Computed values

compound	symmetry	theory	calculated band-gap energy [eV]
CdMnH2Cl8	C2/m	HSE06 hybrid DFT	1.86
Ti8Au2C3N3	P-3m1	r2SCAN meta-GGA	0.00
VSeCl	C2/m	HSE06 hybrid DFT	1.64
Rb3LiV2F9	C2/m	HSE06 hybrid DFT	0.00
RbGd(NH2)4	C2/c	HSE06 hybrid DFT	4.00
GaI3	P21/c	HSE06 hybrid DFT	3.10
BaMgO2	P3121	HSE06 hybrid DFT	4.71
NaGaTeSe	Cc	HSE06 hybrid DFT	2.59
Ba5In	P4/mmm	r2SCAN meta-GGA	0.00
Ag2CuZnF6	P21/c	HSE06 hybrid DFT	3.69
Cs2Cu2NbTe4	C222	HSE06 hybrid DFT	0.24
BaCaTe2	R-3m	HSE06 hybrid DFT	2.15
NbNi2Pd3	Cmmm	r2SCAN meta-GGA	0.00
LaPdScS3	P21/m	r2SCAN meta-GGA	0.00
MnPdCl6	P-31m	r2SCAN+U+rVV10	0.95
Ni(PF6)2	P-1	HSE06 hybrid DFT	6.36